With r²SCAN, we obtain for an Ir_Zn center in Se1 Zn1 (substitution level 1/16) an a-axis length of 5.670 Å, a mean dopant-site bond length (CN = 4) of 2.478 Å and a relative variation of the volume per atom of 0.240 %.
With r²SCAN, we obtain for a Zn_V center in tetragonal Mg1 O4 V2 (No. 141) (substitution level 1/8) an a-axis length of 5.897 Å, a c of 8.515 Å, a mean dopant-site bond length (CN = 6) of 2.100 Å and a relative variation of the volume per atom of 0.750 %.